First-principles data

Within DFT (PBEsol), BaGe2Se6Zn (P1, No. 1) is found to have a calculated E_gap of 1.25 eV.

Within hybrid DFT (HSE06), lutetium magnesium tantalum oxide (LuMg2TaO6) (Cm, No. 8) is found to have a heat of formation of -2.96 eV atom⁻¹.

Within DFT (r2SCAN), cubic perovskite F3RbYb is found to have a net magnetization of 0.02 μB/atom.

Within DFT (r2SCAN), lutetium lead carbide (Lu3PbC) (Pm-3m, No. 221) is found to have a heat of formation of -0.69 eV atom⁻¹.

lanthanum tungsten nitride (La3W2N7) (Fmm2, No. 42) was studied in r²SCANh, where its net magnetization equals 0.00 μB/atom.

Within DFT (r2SCAN), Ti2TcNi intermetallic (Fm-3m, No. 225) is found to have a calculated E_gap of 0.00 eV.

Within r²SCAN+D4, (SCl3)(PCl6) (P3) is found to have a calculated E_g (direct) of 2.39 eV.

Within HSEsol, barium copper titanium selenide (BaCu2TiSe4) (Pma2, No. 28) is found to have a calculated E_gap of 1.74 eV.

Within DFT (r2SCAN), CNORe (P3m1, No. 156) is found to have a heat of formation of -0.05 eV atom⁻¹.

manganese silver oxide (MnAg11O2) (P-3m1, No. 164) was studied in DFT (r2SCAN), where its heat of formation equals -0.41 eV atom⁻¹.

Within hybrid DFT (HSE06), potassium lutetium niobium oxide (KLuNb2O7) (I-4m2, No. 119) is found to have a calculated E_gap of 3.01 eV.

Within DFT (r2SCAN), strontium manganese phosphide (Sr2MnP2) (Cmc21, No. 36) is found to have a mean atomic volume of 25.9 Å^3/atom.

KCaBi intermetallic (P4/nmm, No. 129) was studied in DFT (r2SCAN), where its mean atomic volume equals 40.9 Å^3/atom.

Ga2SeTe2 (Cc, No. 9) was studied in DFT (PBE), where its mean atomic volume equals 30.5 Å^3/atom.

Suzuki phase F8Li6Mg (compare: mixture) was studied in BEEF-vdW, where its energy of formation ΔE_f at the BEEF-vdW level equals -3.158 eV atom⁻¹, its BEEF-vdW ensemble spread in E_form equals 0.247 eV atom⁻¹, its spread in the energy relative to the mixture of competing phases equals 11 meV atom⁻¹ and its fraction of the ensemble in which it is lower in energy than the mixture of competing phases equals 0.0 %.

Within DFT (r2SCAN), NaSr2GdTe4 (I4/mmm) is found to have a net magnetization of 0.00 μB/atom.

Ta3Re intermetallic (Pm-3n, No. 223) was studied in DFT (r2SCAN), where its K_0 equals 251 GPa.

Within r²SCAN+rVV10, potassium tungsten molybdenum telluride (K2W3Mo3Te6) (P21/m, No. 11) is found to have an elastic shear modulus of 8 GPa and a modulus of elasticity of 22 GPa.

S2Sb2Se (Pnma, No. 62) was studied in r²SCAN+rVV10, where its heat of formation equals -0.31 eV atom⁻¹.

Within DFT (r2SCAN), cesium lithium yttrium hydride (Cs2LiYH6) (Fm-3m, No. 225) is found to have a net magnetization of 0.00 μB/atom.

Within DFT (r2SCAN), rubidium boride (RbB6) (Pm-3m, No. 221) is found to have a ρ_calc of 3.23 g/cm^3, an E_hull (compound itself excluded from the hull) of -9 meV atom⁻¹, a cohesion energy of 5.42 eV atom⁻¹ and an electronic DOS g(E_F) of 0.19 per eV per atom.

cesium potassium yttrium chloride (Cs2KYCl6) (Fm-3m, No. 225) was studied in r²SCAN0, where its calculated E_gap equals 7.64 eV.

Within DFT (r2SCAN), AsNNiTh (P4/nmm, No. 129) is found to have a mean atomic volume of 17.2 Å^3/atom.

Within DFT (PBE), B2Cr2Si3V2 (Cmmm, No. 65) is found to have a net magnetization of 0.00 μB/atom.

Pd5Cu10Sn3 intermetallic (I4mm, No. 107) was studied in DFT (r2SCAN), where its ρ_calc equals 9.82 g/cm^3, its E_hull (compound itself excluded from the hull) equals 78 meV atom⁻¹, its cohesion energy equals 4.00 eV atom⁻¹ and its electronic DOS g(E_F) equals 0.29 per eV per atom.

Within r²SCAN+rVV10, Be3CsI5Se (P21, No. 4) is found to have a net magnetization of 0.00 μB/atom.

Within r²SCAN+U+rVV10 with independent particles and r²SCAN+U+rVV10's gap, where absorption reaches 1 per μm, strontium calcium iron oxide (SrCaFe2O4) (I-42m, No. 121) (gap: own, wavelength: 589, thickness: 500) (remark: by direct transitions alone, 0.31 eV above the indirect gap) is found to have an absorption onset (α = 1 μm⁻¹) of 1.99 eV.

Within DFT (PBE), cubic F6MnZr is found to have a heat of formation of -3.24 eV atom⁻¹.

AuIrF7 (Imma) was studied in DFT (PBE), where its largest local moment equals 1.03 μB, its saturation magnetization equals 0.00 T and its magnetic energy difference ΔE = E_other − E_FM (lowest-energy other order) equals -17 meV per magnetic atom.

Within r²SCAN+U, potassium nickel oxide (K3Ni2O5) (P-1, No. 2) is found to have a net magnetization of 0.00 μB/atom.

Within r²SCAN+rVV10, rubidium thallium bromide (RbTl3Br4) (Pm-3m, No. 221) (no spin) is found to have an elastic shear modulus of 7 GPa and a modulus of elasticity of 19 GPa.

Within DFT (r2SCAN), ScMoTcRu intermetallic (F-43m, No. 216) is found to have a heat of formation of -0.29 eV atom⁻¹.